Simulation summary

Ruddlesden-Popper distrontium titanate, Ce atom occupying a Sr lattice site (CeSr), 1 out of 10 by r²SCAN -> energy of substitution -0.61 eV
ordered Ta0.25Nb1.75N (P3m1), C atom occupying a N lattice site (CN) (site 2 of 4), 1 out of 16 by GGA-PBEsol -> energy of substitution 0.87 eV
Fe2CoNi (P-6m2) by r²SCAN -> density of electronic states g(E) within roughly 0.4 eV on either side of the Fermi level 0.908 states/eV per atom, spin polarization near the Fermi level -70.05 %, largest local spin magnetic moment μ_spin 2.778 μB
β-MoGe2 (I4/mmm), Cd substituting for Ge, 5.56% Cd by OFR2 -> density of electronic states g(E) within roughly 0.4 eV on either side of the Fermi level 0.332 states/eV per atom
V3Al (P4/mmm), Ta substituting for V (9-fold site), 8.33% Ta by r²SCAN -> a-axis lattice constant 3.096 Å, lattice constant c 5.863 Å, average distance from the dopant site to its 9 nearest neighbors 2.722 Å, change in cell volume per atom 2.165 %
Mo2SSe2Te (Cm), 2D sheet, 1 ML by rVV10 (remark: doubtful) -> IP 5.47 eV
TaNi2Al, thin (110)-oriented layer, ~13 Å thick, outermost Ni replaced by Fe by GGA-PBEsol -> average nearest-neighbor distance ⟨dNN⟩ 2.481 Å, thickness between the outermost atoms 10.66 Å, dNN between a substituted site and the rest of the film 2.370 Å
In5Ga3Te4Se4 (Cm) by HSE06+D3(BJ) -> theoretical band gap Eg 0.92 eV
Rh4Ni3Ge (I4/mmm), (100) surface, 3.8 Å film by GGA-PBEsol -> average nearest-neighbor distance ⟨dNN⟩ 2.450 Å, separation of the film's two opposite outermost atomic planes 2.301 Å, minimum atomic pair distance r_min 2.392 Å
Pt3TiTeSe7 (Cm), 2D sheet, 1 ML by optB88-vdW -> cleaving energy 0.39 J m-2
Sr3Cu4As4 (P-3m1) by r2SCAN+rVV10 -> density of electronic states g(E) within roughly 0.4 eV on either side of the Fermi level 0.357 states/eV per atom
nickel(II) metavanadate (NiV2O6) (C2/c), (001) facet, film thickness 5.3 Å by r²SCAN -> E_vac − E_CBM 6.42 eV